First-principles data

formula & system & theory & remark & segregation energy from its most stable form, off the lattice sites beside an empty Co site, in bulk CoSi2 (negative if bound) (most stable site) [eV] \\
\hline
Ta on the Co site at the CSL interface between Si-terminated CoSi₂(111) and N-terminated TaN(0001) in the WC structure & one solute atom per 0.86 nm², matched at 7:12 surface cells, rotated by 10.9°, TaN strained by -2.2% and -2.2% & r2SCAN meta-GGA & not checked against measurements; an idealized interface, with no sites tried inside the TaN; may depend strongly on the coverage; a lower structure may exist; the clean interface may be only metastable; the solute relaxes over 1 Å off that site & -3.31 \\
Ti substituting for Co at the Σ3 (112)[11̄0] symmetric tilt boundary in fluorite CoSi₂ & one solute atom per 1.04 nm² & r2SCAN meta-GGA & not checked against measurements & -0.50 \\